| compound | symmetry | method | random phase approximation (RPA) energy difference, ZrBeSi prototype minus this structure [meV atom⁻¹] |
|---|---|---|---|
| ScPtBi | F-43m | the RPA on a second structure type (on r2SCAN's orbitals) | 310 |